Computed values

Crystal, Case, Method, Remark, "In-plane stress along the cell's 6.86 Å edge (of the equally strained bulk crystal, positive if tensile) [GPa]", "In-plane stress perpendicular to the cell's 6.86 Å edge (of the equally strained bulk crystal, positive if tensile) [GPa]", In-plane shear stress magnitude along the cell's 6.86 Å edge (of the equally strained bulk crystal) [GPa], Surface stress along the cell's 6.86 Å edge (positive if tensile) [N/m], Surface stress perpendicular to the cell's 6.86 Å edge (positive if tensile) [N/m], Magnitude of the shear surface stress along the cell's 6.86 Å edge [N/m]
a free-standing (-111) film of 5 cation layers cut from monoclinic (P21/c) ZrO2, "at +1.5% biaxial strain, bare", r2SCAN+rVV10, not checked against measurements, 4.94, 6.03, 0.76, 3.96, 2.24, 0.07